Ca5Si2Bi (I4/mcm, no. 140) by r2SCAN => mean Bader charge (Ca) 1.31 e, mean Bader charge (Si) -1.99 e, mean Bader charge (Bi) -2.25 e
La2Ni4In5 intermetallic (Fmmm, no. 69) by r2SCAN => mean Bader charge (La) 1.48 e, mean Bader charge (Ni) -0.65 e, mean Bader charge (In) -0.07 e
KYS2O8 (R-3, no. 148) by r2SCAN => mean Bader charge (K) 0.91 e, mean Bader charge (Y) 2.39 e, mean Bader charge (S) 4.09 e, mean Bader charge (O) -1.44 e
MoPdPt6 (P4/mmm) by r2SCAN => mean Bader charge (Mo) 1.33 e, mean Bader charge (Pd) 0.10 e, mean Bader charge (Pt) -0.24 e